PuCs2Br4F2 in No. 12; r2SCAN+rVV10; Pu spin moment magnitude (with SOC) 3.32 μB; total spin moment (SOC included) 3.87 μB per formula unit